DFT results

free-standing (100) slab of monoclinic (P21/c) ZrO2 with 8 cation layers, bare
functional: r²SCAN+rVV10
remark: not checked against measurements
surface stress σs parallel to the 5.23 Å side of the cell (+ tensile, − compressive): 0.70 N/m
surface stress ⊥ 5.23 Å cell edge (+ tensile, − compressive): -0.59 N/m
shear surface stress along the 5.23 Å cell edge (absolute value): 0.00 N/m